Task: estimate the LAK on r2SCAN geometries result for an O atom (neighbours Ga at 1.90 Å (which has 5 O), Ga at 1.90 Å (4 O), In at 2.09 Å (4 O); 4.33 Å from the defect) at an O vacancy holding one H (charge 0; as H on metal; the missing O was bonded to 1 In and 3 Zn; nearest metals Zn at 2.0 Å, Zn at 2.0 Å, In at 2.2 Å, Zn at 2.8 Å and In at 3.0 Å) in amorphous indium gallium zinc oxide with an atomic ratio of In:Ga:Zn = 3:1:1 (remark: a learned potential made the glass; it may ionize in a larger cell; this form is never the stable one in HSE06).
Answer: net s spin on the atom (in its PAW sphere) 0.008 electrons and net p spin on the atom (in its PAW sphere) 0.041 electrons